formula & space group & system & theory & remark & result & experiment \\
\hline
InNi$_2$ZrCd & Cmmm & - & DFT-PBEsol & - & atomic volume 16.6 Å^3/atom & - \\
Ta2CS & - & (11-20) film, about 8 Å thick (on the ordered crystal's own axes), with Si for the outermost C & DFT-PBEsol & - & theoretical band gap 0.00 eV & - \\
NiIBr & R3m & 2D sheet, 4 layers & DFT (LDA) & doubtful & electron work function 5.13 eV & - \\
Nb3CN2 & P-6m2 & - & rev-vdW-DF2 & - & D(E) averaged from about 0.4 eV below to about 0.4 eV above E$_F$ 0.406 states/eV per atom & - \\
MoRe$_2$O$_9$ & Cmmm & Br on the O site (site 3 of 4), 1 in 18 & WC & - & D(E) averaged from about 0.4 eV below to about 0.4 eV above E$_F$ 0.381 states/eV per atom & - \\
Mg3ZnO4 & P-43m & - & PET-OMat-S (machine-learned potential) & - & VRH shear modulus G 48.73 GPa; polycrystalline Young's modulus (Hill) 128.3 GPa; enthalpy of mixing ΔH$_{mix}$ from the F-43m end members ZnO and MgO -9.307 meV atom⁻¹ & - \\
LaSb$_2$ & Cmce & - & DFT-PBE & - & theoretical band gap 0.00 eV & band gap 0 eV (a metal, no gap) \\
GaInSeTe & - & 2D sheet & WC & doubtful & E$_{vac}$ − E$_{VBM}$ 4.85 eV & - \\
AlBN$_2$(11-20) surface & R3m & 5.7 Å film & rev-vdW-DF2 & doubtful: it includes the strain energy of another functional's geometry & specific surface energy 1.11 J m-2 & - \\
LiAg3 & Imm2 & - & LAK & doubtful: it includes the strain energy of another functional's geometry & E$_{form}$ -0.03 eV per atom & - \\
GeSi$_7$ & P-42m & under -2.25% of biaxial strain in the (001) plane & DFT-PBEsol & - & cell length a 5.335 Å; cell parameter along the c axis 5.574 Å & - \\
AlMnGe & - & thin film exposing the (100) face, about 10 Å thick, with Fe for the outermost Mn & DFT-r2SCAN & - & electron work function 4.53 eV & - \\
MoSeTe & C2/m & 2D sheet, 1 layer & DFT (LDA) & - & E$_{vac}$ − E$_{VBM}$ 5.22 eV & - \\
3R-MoS2 & R3m & sheet, 4 layers & non-SCC DFTB+LJ (tight binding) & - & theoretical band gap 1.85 eV & - \\
fcc Pt & - & - & DFT-PBE & doubtful & D(E) averaged from about 0.4 eV below to about 0.4 eV above E$_F$ 1.556 states/eV per atom & - \\
ilmenite FeTiO$_3$ & R-3 & Mn on the Ti site, 25% Mn & DFT-PBEsol & - & D(E) averaged from about 0.4 eV below to about 0.4 eV above E$_F$ 0.407 states/eV per atom; degree of spin polarisation around E$_F$ -95.30 %; total magnetization of the cell 19 μ_B; largest local spin magnetic moment μ$_{spin}$ 3.611 μ_B & - \\
CuH & P63mc & - & DFT-PBEsol & - & cell length a 2.828 Å; cell parameter along the c axis 4.500 Å; density 6.878 g/cc; ⟨d$_{NN}$⟩ 1.717 Å; min. internuclear distance 1.717 Å & a = 2.89, c = 4.61 Å (wurtzite, X-ray and neutron diffraction), density 6.38 g/cm³ (298 K) \\
GaAl$_3$In$_8$P$_{12}$ & P1 & - & PBE+D4 & - & theoretical band gap 1.14 eV & - \\
SnCuAg(001) surface & I4/mmm & 6.3 Å film & DFT-PBEsol & doubtful & electron work function 4.23 eV & - \\
HfGeSi$_2$O$_8$ & I-4m2 & - & MACE-MPA-0+D3(BJ) (machine-learned potential) & - & atomic volume 10.1 Å^3/atom & - \\
ZrHfSe$_2$Te$_2$ & Pm & 2D sheet, 3 layers & PBE+D3(BJ) & - & ⟨d$_{NN}$⟩ 2.734 Å; thickness excluding van der Waals radii 16.16 Å; average spacing between neighboring layers 6.377 Å & - \\
MgCu2-type Pd$_2$Ba & - & - & SCAN & - & D(E) averaged from about 0.4 eV below to about 0.4 eV above E$_F$ 0.244 states/eV per atom & - \\
CdPbTe$_2$(11-20) surface & R-3m & 8.8 Å film & DFT (LDA) & - & theoretical minimum direct energy gap 0.968 eV & - \\
wurtzite-stannite MnCu$_2$GeS$_4$ & - & - & DFT-r2SCAN & - & E$_{form}$ -0.61 eV per atom & - \\